[r2SCAN+rVV10] H/Si(100)-(2×1) with one H at each end of every dimer, reaction Si-H* + SiH4 → Si-SiH3* + H2 (ligand exchange on a hydrogen-ended surface), slab area 1.18 nm² per cell: change in the cell's outward dipole (at the transition state, from the surface before the step) = 0.00 e Å, change in the cell's outward dipole (after the step, with any gaseous product gone, from the surface before the step) = -0.01 e Å